Calculated properties

Within PBEsol, orthorhombic YNbO4 (yttrium orthoniobate) (space group Cmmm, No. 65) (at 7.5 GPa) is found to have a conduction-band effective mass of 0.82 m_e.
SiTeO4 (space group Cmmm) was studied in MACE-MPA-0+D3(BJ) (machine-learned potential), where its shear modulus (VRH average) equals 75.87 GPa, its isotropic Young's modulus in the Voigt–Reuss–Hill (VRH) scheme equals 204.7 GPa, its Poisson's ratio from the Hill-averaged bulk and shear moduli equals 0.349, its longitudinal wave velocity of the polycrystalline aggregate equals 7.690 km s⁻¹, its transverse acoustic velocity v_T in polycrystalline form equals 3.703 km s⁻¹ and its elastic Debye temperature θ_D equals 557.4 K.
hexagonal ordered InGa0.5Al0.5O3 (space group P-6m2, No. 187) (-2.25% (0001) biaxial strain) was studied in PBE0@PBE, where its calculated bandgap energy equals 4.09 eV.
Within HSE06@PBE, a two-dimensional structure of MoSeTe (-1.2% in-plane uniaxial strain perpendicular to the shortest lattice vector) is found to have a VBM depth below vacuum of 5.08 eV.
MoAg (space group Cmmm) (-0.8% biaxial strain in the (001) plane) was studied in LDA, where its atomic volume equals 15.2 Å³ per atom.
Within LDA, orthorhombic SnIn3 (space group Cmmm, No. 65) (+1.5% (010) biaxial strain) is found to have an atomic volume of 25.5 Å³ per atom.
rock-salt titanium(III) nitride (space group Fm-3m, No. 225) (uniaxial strain ε = +1.6% along [111]) was studied in PBEsol, where its mean density of states in a window of roughly ±0.2 eV centred on E_F equals 0.410 states/eV per atom, its mean Fermi velocity ⟨v_F⟩ equals 7.174 10⁵ m/s, its strain energy E_s equals 2.999 meV atom⁻¹ and its σ (uniaxial, tension positive) equals 6.902 GPa.
Within PET-OMat-S (machine-learned potential), tetragonal Pb3S2Se (space group I4/mmm, No. 139) (+0.5% (001) biaxial strain) (remark: without LO-TO splitting) is found to have an ω_max(Γ) of 178 cm⁻¹.
orthorhombic NiCoFe (space group Imm2, No. 44) was studied in MEAM (force field), where its atomic volume equals 11.4 Å³ per atom.
bixbyite diindium trioxide was studied in r2SCAN (remark: doubtful: it includes the strain energy of another functional's geometry), where its enthalpy of formation equals -1.87 eV/atom. Measurements on it find a formation enthalpy of -931.6 kJ/mol (298 K).
Within PBEsol, ZrTaC2 (space group P4/mmm) is found to have a mean density of states in a window of roughly ±0.2 eV centred on E_F of 0.283 states/eV per atom and a mean Fermi velocity ⟨v_F⟩ of 7.419 10⁵ m/s.
orthorhombic ordered Ga0.5Al0.5As0.5Sb0.5 (space group Pmm2, No. 25) was studied in PBE+D3, where its atomic volume equals 26.5 Å³ per atom.